Calculated properties

Crystal & Symmetry & Case & Method & Frequency at which the normalised accumulated lattice thermal conductivity reaches 50% [1/cm] & Frequency at which the normalised accumulated lattice thermal conductivity reaches 90% [1/cm] \\
\hline
RhSn2 & #64 & at 300 K & r²SCAN & 52 & 124 \\
Ti7TaC8 & #225 & at 300 K & r²SCAN & 96 & 370 \\
ScNbCo2Bi2 & #31 & at 300 K & r²SCAN & 61 & 102 \\
perovskite KMgF3 & - & at 300 K & r²SCAN & 134 & 323 \\
Ca3TeO6 & #14 & at 300 K & r²SCAN & 64 & 212 \\
half-Heusler TmNiSb & - & at 300 K & r²SCAN & 69 & 147 \\
SrCa5S6 & #12 & at 600 K & r²SCAN & 73 & 180 \\
Nb5Ge3 & #140 & at 300 K & r²SCAN & 88 & 190 \\